DFT results

* non-crystalline In–Ga–Zn oxide with [In]:[Ga]:[Zn] = 4:2:3, O atom (neighbours In at 2.12 Å (which has 6 O), In at 2.14 Å (6 O), In at 2.18 Å (6 O); 2.84 Å from the defect) at an O vacancy (charge +1; the missing O was bonded to 2 In and 1 Ga; nearest metals Ga at 1.7 Å, In at 2.0 Å, In at 2.1 Å, In at 3.1 Å and Ga at 3.2 Å): DFT-r2SCAN (remark: a learned potential made the glass; this form is never the stable one in HSE06) s-like net spin within the atom's PAW radius 0.005 electrons, np↑ − np↓ within the atomic PAW sphere 0.043 electrons
* non-crystalline In–Ga–Zn oxide with [In]:[Ga]:[Zn] = 2:1:1, O atom (neighbours Ga at 1.85 Å (which has 4 O), Ga at 1.86 Å (4 O), Zn at 1.99 Å (4 O); 2.59 Å from the defect) at an O vacancy (charge +1; the missing O was bonded to 2 In and 2 Zn; nearest metals Zn at 1.9 Å, Zn at 2.0 Å, In at 2.4 Å, In at 2.5 Å and Ga at 3.3 Å): DFT-r2SCAN (remark: a learned potential made the glass; it may ionize in a larger cell; this form is never the stable one in HSE06) s-like net spin within the atom's PAW radius 0.003 electrons, np↑ − np↓ within the atomic PAW sphere 0.022 electrons
* non-crystalline In–Ga–Zn oxide with [In]:[Ga]:[Zn] = 1:2:1, O atom (neighbours Ga at 1.81 Å (which has 3 O), Zn at 1.98 Å (4 O), In at 2.12 Å (5 O); 2.99 Å from the defect) at an O vacancy (charge +1; the missing O was bonded to 1 In, 2 Ga and 1 Zn; nearest metals Ga at 1.8 Å, In at 1.9 Å, Ga at 2.1 Å, Zn at 2.5 Å and Zn at 3.5 Å): DFT-r2SCAN (remark: a learned potential made the glass; this form is never the stable one in HSE06) s-like net spin within the atom's PAW radius 0.004 electrons, np↑ − np↓ within the atomic PAW sphere 0.068 electrons
* low-density amorphous InGaZnO4 (4.75 g/cm³), Zn atom (neighbours O at 1.86, 1.95, 1.99 and 2.15 Å; nearest metal In at 2.77 Å; 4.16 Å from the defect) at an O vacancy holding one H (charge 0; as H on metal; the missing O was bonded to 2 In and 1 Ga; nearest metals Ga at 1.7 Å, In at 1.9 Å, Ga at 3.3 Å, In at 3.4 Å and Zn at 3.7 Å): HSE06 on r2SCAN geometries (remark: a learned potential made the glass; this form is never the stable one in HSE06) s-like net spin within the atom's PAW radius 0.001 electrons, np↑ − np↓ within the atomic PAW sphere 0.000 electrons, local d spin magnetization in the PAW sphere 0.000 electrons
* gallium zinc oxide (amorphous, 1 Ga per 5 Zn), O atom (neighbours Ga at 1.85 Å (which has 4 O), Zn at 1.90 Å (4 O), Zn at 1.92 Å (3 O); 2.45 Å from the defect) at interstitial H (charge 0; as H on metal; nearest metals Zn at 1.6 Å, Zn at 1.7 Å, Zn at 2.6 Å, Zn at 2.7 Å and Ga at 3.3 Å): LAK on r2SCAN geometries (remark: a learned potential made the glass; the structure isn't a minimum in HSE06; this form is never the stable one in HSE06) s-like net spin within the atom's PAW radius 0.002 electrons, np↑ − np↓ within the atomic PAW sphere 0.068 electrons
* indium zinc oxide (amorphous, 1 In per 1 Zn), In atom (neighbours O at 2.16, 2.22, 2.22, 2.25, 2.26 and 2.28 Å; nearest metal Zn at 2.89 Å; 4.84 Å from the defect) at an O vacancy (charge +1; the missing O was bonded to 1 In and 2 Zn; nearest metals Zn at 1.7 Å, Zn at 2.0 Å, In at 2.4 Å, In at 3.4 Å and Zn at 3.6 Å): LAK on r2SCAN geometries (remark: a learned potential made the glass; the structure isn't a minimum in HSE06; it may ionize in a larger cell; this form is never the stable one in HSE06) s-like net spin within the atom's PAW radius 0.004 electrons, np↑ − np↓ within the atomic PAW sphere 0.000 electrons, local d spin magnetization in the PAW sphere 0.000 electrons
* non-crystalline In–Ga–Zn oxide with [In]:[Ga]:[Zn] = 3:2:1, In atom (neighbours O at 2.03, 2.07, 2.11 and 2.17 Å; nearest metal Ga at 3.24 Å; 4.17 Å from the defect) at an O vacancy (charge +1; the missing O was bonded to 1 In, 2 Ga and 1 Zn; nearest metals In at 2.0 Å, Ga at 2.0 Å, Zn at 2.5 Å, Ga at 2.5 Å and Ga at 3.5 Å): DFT-r2SCAN (remark: a learned potential made the glass; this form is never the stable one in HSE06) s-like net spin within the atom's PAW radius -0.001 electrons, np↑ − np↓ within the atomic PAW sphere -0.002 electrons, local d spin magnetization in the PAW sphere 0.000 electrons
* non-crystalline In–Ga–Zn oxide with [In]:[Ga]:[Zn] = 1:3:6, Ga atom (neighbours O at 1.90, 1.93, 1.97, 2.00 and 2.13 Å; H at 1.78 Å; nearest metal Ga at 2.75 Å; 1.78 Å from the defect) at interstitial H (charge 0; as H on metal; nearest metals Ga at 1.8 Å, Ga at 2.5 Å, Zn at 2.7 Å, Zn at 3.1 Å and Zn at 3.3 Å): LAK on r2SCAN geometries (remark: a learned potential made the glass; this form is never the stable one in HSE06) s-like net spin within the atom's PAW radius -0.014 electrons, np↑ − np↓ within the atomic PAW sphere -0.003 electrons, local d spin magnetization in the PAW sphere 0.033 electrons
* indium gallium oxide (amorphous, 1 In per 5 Ga), In atom (neighbours O at 2.07, 2.10, 2.11, 2.12 and 2.39 Å; nearest metal Ga at 3.08 Å; 6.15 Å from the defect) at an O vacancy holding one H (charge 0; as H on metal; the missing O was bonded to 3 Ga; nearest metals Ga at 1.8 Å, Ga at 2.0 Å, Ga at 2.7 Å, Ga at 3.1 Å and Ga at 3.4 Å): LAK on r2SCAN geometries (remark: a learned potential made the glass; this form is never the stable one in HSE06) s-like net spin within the atom's PAW radius 0.005 electrons, np↑ − np↓ within the atomic PAW sphere -0.001 electrons, local d spin magnetization in the PAW sphere 0.001 electrons
* non-crystalline In–Ga–Zn oxide with [In]:[Ga]:[Zn] = 3:1:2, In atom (neighbours O at 2.12, 2.14, 2.14, 2.14, 2.33 and 2.41 Å; nearest metal In at 3.20 Å; 3.32 Å from the defect) at interstitial H (charge 0; as H on metal; nearest metals Zn at 1.9 Å, In at 2.1 Å, In at 2.4 Å, Zn at 2.8 Å and In at 3.3 Å): DFT-r2SCAN (remark: a learned potential made the glass; the structure isn't a minimum in HSE06; this form is never the stable one in HSE06) s-like net spin within the atom's PAW radius -0.002 electrons, np↑ − np↓ within the atomic PAW sphere -0.001 electrons, local d spin magnetization in the PAW sphere 0.001 electrons
* amorphous Ga-Zn oxide (Ga:Zn = 1:2), Zn atom (neighbours O at 1.87, 1.93 and 1.94 Å; nearest metal Ga at 2.79 Å; 1.6 Å from the defect) at an O vacancy (charge +1; the missing O was bonded to 1 Ga and 2 Zn; nearest metals Zn at 1.6 Å, Ga at 1.8 Å, Zn at 2.4 Å, Ga at 3.2 Å and Zn at 3.4 Å): LAK on r2SCAN geometries (remark: a learned potential made the glass; this form is never the stable one in HSE06) s-like net spin within the atom's PAW radius 0.022 electrons, np↑ − np↓ within the atomic PAW sphere 0.046 electrons, local d spin magnetization in the PAW sphere 0.018 electrons
* amorphous Ga2O3, O atom (neighbours Ga at 1.84 Å (which has 4 O), Ga at 1.87 Å (4 O), Ga at 2.22 Å (5 O); 2.76 Å from the defect) at an O vacancy holding one H (charge 0; as H on metal; the missing O was bonded to 3 Ga; nearest metals Ga at 1.8 Å, Ga at 2.0 Å, Ga at 2.1 Å, Ga at 3.2 Å and Ga at 3.4 Å): DFT-r2SCAN (remark: a learned potential made the glass; this form is never the stable one in HSE06) s-like net spin within the atom's PAW radius 0.004 electrons, np↑ − np↓ within the atomic PAW sphere 0.028 electrons